{"compound": "monoclinic ZrSn₃S₄Se₄", "space_group": "C2/m, No. 12", "system": "Te dopant on a S site (Te_S) (next to 2 Sn and 1 Zr), 1 in 8", "method": "r2SCAN", "energy of substitution [eV]": 0.85}
{"compound": "Ta2VO6", "space_group": "P42/mnm", "system": "Ag substituting for Ta, 1 in 8", "method": "r2SCAN", "remark": "not the ground state; doubtful: the run may have ended in a false, metastable or unconverged electronic or spin state", "energy of substitution [eV]": 5.90}
{"compound": "D019 MoCo₃", "space_group": "P6₃/mmc, No. 194", "system": "Ta dopant on a Co site (Ta_Co), 1 in 18", "method": "r2SCAN", "remark": "doubtful", "energy of substitution [eV]": 0.71}
{"compound": "monoclinic SrPtPd₂As", "space_group": "C2/m, No. 12", "system": "La dopant on a Sr site (La_Sr), 1 in 6", "method": "r2SCAN+SOC", "remark": "doubtful: it includes the strain energy of another functional's geometry", "energy of substitution [eV]": -1.05}
{"compound": "tetragonal TaPtZn₂", "space_group": "P4mm, No. 99", "system": "Mn dopant on a Ta site (Mn_Ta), 1 in 8", "method": "PBEsol", "energy of substitution [eV]": 0.65}
{"compound": "HfTa4VC4", "space_group": "P2/m", "system": "N substituting for C (next to 2 Hf, 3 Ta and 1 V), 1 in 16", "method": "HSE06", "energy of substitution [eV]": -1.03}
{"compound": "orthorhombic CaIrInGa₂Al", "space_group": "Pmma, No. 51", "system": "Zr dopant on a Ca site (Zr_Ca), 1 in 4", "method": "SOGGA", "remark": "doubtful: it includes the strain energy of another functional's geometry", "energy of substitution [eV]": 0.61}
{"compound": "trigonal In₃PSb₂", "space_group": "P3m1, No. 156", "system": "Se dopant on a P site (Se_P) (site 2 of 2), 1 in 6", "method": "r2SCAN", "energy of substitution [eV]": -0.38}
{"compound": "tetragonal WPt₆Cu", "space_group": "P4/mmm, No. 123", "system": "Au dopant on a Cu site (Au_Cu), 1 in 4", "method": "HSE06", "remark": "doubtful: it includes the strain energy of another functional's geometry", "energy of substitution [eV]": 0.81}
{"compound": "SbSeI", "space_group": "P21/c", "system": "S substituting for I, 1 in 12", "method": "rev-vdW-DF2", "energy of substitution [eV]": 1.48}
{"compound": "stannite Cu₂HgSiTe₄", "space_group": "I4̄2m, No. 121", "system": "Ru dopant on a Si site (Ru_Si), 1 in 5", "method": "vdW-DF", "energy of substitution [eV]": 1.17}
{"compound": "hexagonal niobium carbide (NbC)", "space_group": "P6₃/mmc, No. 194", "system": "vanadium dopant on a Nb site (site 1 of 2), 1 in 24", "method": "optPBE-vdW", "remark": "doubtful: it includes the strain energy of another functional's geometry", "energy of substitution [eV]": 0.70}